DFT results

When lithium fluoride (LiF) in Fm-3m (under uniaxial tension along [100], all other stress components relaxed) is calculated with DFT-r2SCAN, the [010] lateral strain at a longitudinal tensile strain of 1% is -0.2 %, the [010] lateral strain at a longitudinal tensile strain of 2.5% is -0.6 %, the [010] lateral strain at a longitudinal tensile strain of 5% is -1.2 % and the [010] lateral strain at a longitudinal tensile strain of 7.5% is -1.6 %.
We ran ωB97M-V//ωB97X-D3(BJ) on the gas-phase dissociative ionization e⁻ + YH(tBu)2 → Y(tBu)2⁺ (rearranged) + H + 2 e⁻ (remark: not checked against measurements) and found that its thermodynamic threshold (T = 0 K) is 8.01 eV.